AlAuB4 (space group P6/mmm) was studied in r2SCAN, where its mean atomic volume equals 9.5 A^3/atom.